First-principles data

Calculations on rhombohedral intermetallic Ta2NbW3 [R-3m, No. 166] with r2SCAN yield a near-Fermi-level density of states (DOS, window half-width ≈ 0.4 eV) of 0.598 states/eV per atom.

With r2SCAN, we obtain for cubic intermetallic YNi4In [F-43m, No. 216] a near-Fermi-level density of states (DOS, window half-width ≈ 0.4 eV) of 0.737 states/eV per atom.

With PBEsol, we obtain for Pt2B [Pnnm] a near-Fermi-level density of states (DOS, window half-width ≈ 0.4 eV) of 0.311 states/eV per atom, a polycrystalline shear modulus in the Voigt-Reuss-Hill approximation of 65.04 GPa, a VRH Young's modulus of 179.8 GPa, an ω_max(Γ) of the simulation cell of 602.9 1/cm, a VRH Poisson's ratio of 0.382 and an isotropic aggregate VP of 4.446 km s⁻¹.

Calculations on rutile VO2 [P42/mnm] with r2SCAN yield a near-Fermi-level density of states (DOS, window half-width ≈ 0.4 eV) of 0.463 states/eV per atom, a spin polarization ratio near the Fermi energy of 99.58 % and a highest spin magnetic moment among all atomic sites of 0.959 Bohr magnetons.

With SOGGA, we obtain for Co8N [Fm-3m] a near-Fermi-level density of states (DOS, window half-width ≈ 0.4 eV) of 1.087 states/eV per atom, a spin polarization ratio near the Fermi energy of -50.84 % and a highest spin magnetic moment among all atomic sites of 1.889 Bohr magnetons.

Calculations on tetragonal intermetallic MgPbBi2 [P4/mmm, No. 123] with PBEsol yield a near-Fermi-level density of states (DOS, window half-width ≈ 0.4 eV) of 0.523 states/eV per atom.

Calculations on cubic intermetallic IrPtAl2 [Fm-3m, No. 225] (superlattice, 1/1 stacking) with PBEsol yield a near-Fermi-level density of states (DOS, window half-width ≈ 0.4 eV) of 0.532 states/eV per atom.

With r2SCAN, we obtain for Co2PtCu3 [Amm2] a near-Fermi-level density of states (DOS, window half-width ≈ 0.4 eV) of 0.673 states/eV per atom, a spin polarization ratio near the Fermi energy of -55.89 % and a highest spin magnetic moment among all atomic sites of 1.990 Bohr magnetons.

Calculations on tetragonal lanthanum iridium palladium antimonide LaIrPdSb2 [P4/nmm, No. 129] with PBEsol yield a near-Fermi-level density of states (DOS, window half-width ≈ 0.4 eV) of 0.432 states/eV per atom.

Calculations on Zr3AlC [Pm-3m] with r2SCAN (remark: doubtful: the average over energy may be far from the value at the Fermi level itself, and can even change the other way) yield a near-Fermi-level density of states (DOS, window half-width ≈ 0.4 eV) of 0.484 states/eV per atom.

Calculations on V2Cu2AlIn [P4/nmm] (2 + 2 superlattice) with OFR2 yield a near-Fermi-level density of states (DOS, window half-width ≈ 0.4 eV) of 0.558 states/eV per atom.

Calculations on BaCa2Zn2Cd2 [R-3m] with PBEsol yield a near-Fermi-level density of states (DOS, window half-width ≈ 0.4 eV) of 0.778 states/eV per atom.

Calculations on tetragonal intermetallic Sr2AlInBi4 [P4/mmm, No. 123] (superlattice, 1/1 stacking) with r2SCAN (remark: doubtful: the k-mesh, or the interpolation on it, may be too coarse) yield a near-Fermi-level density of states (DOS, window half-width ≈ 0.4 eV) of 0.474 states/eV per atom.

With LDA, we obtain for Li4Ni [I4/mmm] (remark: doubtful: the average over energy may be far from the value at the Fermi level itself, and can even change the other way) a near-Fermi-level density of states (DOS, window half-width ≈ 0.4 eV) of 0.662 states/eV per atom.

Calculations on tetragonal intermetallic Ir4CoPtNi2 [P-4m2, No. 115] (superlattice, 1/1 stacking) with HSE12s+SOC yield a near-Fermi-level density of states (DOS, window half-width ≈ 0.4 eV) of 0.593 states/eV per atom.

With r2SCAN, we obtain for V2FeRu [Pmmm] (3 + 3 superlattice) (remark: doubtful) a near-Fermi-level density of states (DOS, window half-width ≈ 0.4 eV) of 1.006 states/eV per atom, a spin polarization ratio near the Fermi energy of 7.06 % and a highest spin magnetic moment among all atomic sites of 2.140 Bohr magnetons.